| compound | symmetry | functional | remark | formation energy [eV/atom] |
|---|---|---|---|---|
| tetragonal Mn$_{2}$IrRh$_{2}$PtAl$_{2}$ | P$\bar{4}$m2, #115 | DFT-LDA | doubtful: it includes the strain energy of another functional's geometry | -0.58 |
| tetragonal Tl$_{2}$CdPbS$_{4}$ | P4$_{2}$/mcm, #132 | HSE06 hybrid DFT | doubtful: it includes the strain energy of another functional's geometry | -0.22 |
| rhombohedral CdGa$_{4}$Sb$_{4}$Se | R3m, #160 | PET-MAD-S 1.6 (machine-learned potential) | - | -0.33 |
| BiGa2AlN4 | I-4 | SCAN | doubtful: it includes the strain energy of another functional's geometry | -0.26 |
| tetragonal YNiIn$_{5}$ | P4/mmm, #123 | DFT (PBEsol) | - | -0.35 |
| tetragonal ordered K$_{0.5}$Li$_{0.5}$Sn$_{2}$Br$_{5}$ | I422, #97 | DFT-LDA | doubtful: it includes the strain energy of another functional's geometry | -1.20 |
| Y8C2BiPb3 | Amm2 | BEEF-vdW | doubtful: it includes the strain energy of another functional's geometry | -0.60 |
| orthorhombic GaTaO$_{4}$ | Immm, #71 | r2SCAN meta-GGA | - | -2.62 |